formula  system  functional  remark  result
amorphous SiO2 of ordinary density, built by bond switching  reaction Si-O + H2O → Si-OH + H-O of one molecule with one Si-O bond, at one 1.61 Å bond picked as typical, with the attacked Si bonded to 4 O, and the leaving O to 2 Si at an angle of 166° to the bond  r²SCAN+rVV10  barely checked against measurements; the glass is a bond-switching model; probably about 0.2 eV too low, to judge by coupled cluster on molecules; the highest of 2 saddles; the attacked bond doesn't fully break; a higher saddle may lie on the way  transition-state energy relative to the gas-phase molecule and pristine glass 1.50 eV; barrier to reaction from the molecule's energetically most favourable state beside the bond 1.91 eV
β-Si<sub>3</sub>N<sub>4</sub>(0001) with 6.0 OH/nm² and 6.0 NH/nm²  reaction O-[C3H9Si]* + HfCl4 → O-HfCl3* + [C3H9Si]Cl at a full inhibitor layer of (dimethylamino)trimethylsilane (bound by SiMe3(NMe2) + H* → SiC3H9* + C2H7N; 2.0 per nm²), less one molecule per cell,, A = 1.50 nm² per cell  HSE06-D3(BJ)//r²SCAN+rVV10  not checked against measurements; the slab has a lower form  TS energy relative to separated reactants 1.40 eV; activation barrier from the adsorbed state 3.41 eV; energy of the adsorbed products relative to the separated reactants -0.44 eV; ΔE<sub>rxn</sub> (separated reactants → separated products) 0.32 eV
wurtzite-type CoO(0001) surface with a bridging OH coverage of 5.7 nm⁻² (model of the native oxide of Co)  reaction MoCl5 → MoCl5* (between the inhibitors) at a full inhibitor layer of acetic acid (bound by AcOH + OH* → C2H3O2* + H2O; 5.7 per nm²), less one molecule per cell,, A = 1.40 nm² per cell  HSE06-D3(BJ)//r²SCAN+rVV10  not checked against measurements; its electronic state is in doubt; the top may be a constrained point on the way into the layer  TS energy relative to separated reactants -0.30 eV; activation barrier from the adsorbed state 0.47 eV
clean W(110) surface  reaction HfCl4 → HfCl3* + Cl* at a full inhibitor layer of 1-hexyne (bound by BuCCH → C6H9* + ½ H2; 5.4 per nm²), less one molecule per cell,, A = 1.48 nm² per cell  optB88-vdW//r²SCAN+rVV10  not checked against measurements; from a constrained structure, not a true saddle; the top may be a constrained point on the way into the layer  TS energy relative to separated reactants 0.84 eV; ΔE‡ shift of the TS level by the inhibitor (inhibited − uninhibited, best site on each) 3.28 eV
bare Ru(0001)  reaction RuCp2 → C10H9Ru* + H* (by C-H scission; RuCp2 = bis(cyclopentadienyl)ruthenium) at a full inhibitor layer of (dimethylamino)trimethylsilane (bound by SiMe3(NMe2) → SiC5H14N* + ½ H2; 1.9 per nm²), less one molecule per cell,, 1.57 nm² cell  rev-vdW-DF2//r²SCAN+rVV10  not checked against measurements; other bonds change too; the inhibitors move aside, over an unknown barrier  TS energy relative to separated reactants -1.57 eV; ΔE‡ shift of the TS level by the inhibitor (inhibited − uninhibited, best site on each) 0.14 eV; energy of the adsorbed products relative to the separated reactants -2.01 eV
Hf<sub>2</sub>Si<sub>2</sub>O<sub>5</sub>N<sub>2</sub> (amorphous)  reaction Hf-N + H2O → Hf-OH + H-N of one molecule with one Hf-N bond, one typical 2.08 Å bond, attacked Hf coordination: 5 O + 2 N, leaving N coordination: 1 Si + 2 Hf, angles to the bond at that N: 106°, 122°  rev-vdW-DF2 on r²SCAN+rVV10 geometries  barely checked against measurements; a learned potential made the glass; other bonds change too; probably about 0.2 eV too low, to judge by coupled cluster on molecules; the search is unsure in glasses with a metal; the attacked bond doesn't fully break  transition-state energy relative to the gas-phase molecule and pristine glass 0.93 eV
Si<sub>32</sub>P<sub>4</sub>O<sub>74</sub> supercell representing PSG with Si/P = 8  reaction Si-O + HBr → Si-Br + H-O of one molecule with one Si-O bond, for one representative 1.61 Å Si–O bond, attacked Si coordinated by 4 O, leaving O by 2 Si, Si–O–Si angle 162°  r²SCAN+rVV10  barely checked against measurements; the glass is a bond-switching model; probably about 0.2 eV too low, to judge by coupled cluster on molecules; the attacked bond doesn't fully break  transition-state energy relative to the gas-phase molecule and pristine glass 1.73 eV; barrier to reaction from the molecule's energetically most favourable state beside the bond 2.11 eV
hydroxylated ZrO<sub>2</sub>(-111) in the monoclinic phase, with 4.5 bridging OH/nm²  reaction O-H* + Ru(tmm)(CO)3 → O-Ru(CO)3(tmm·H)* (Ru(tmm)(CO)3 = tricarbonyl(trimethylenemethane)ruthenium) at a full inhibitor layer of (dimethylamino)trimethylsilane (bound by SiMe3(NMe2) + H* → SiC3H9* + C2H7N; 3.0 per nm²), A = 1.33 nm² per cell  r²SCAN+rVV10  not checked against measurements; from a constrained structure, not a true saddle  TS energy relative to separated reactants 3.77 eV; activation barrier from the adsorbed state 4.22 eV; ΔE‡ shift of the TS level by the inhibitor (inhibited − uninhibited, best site on each) 3.54 eV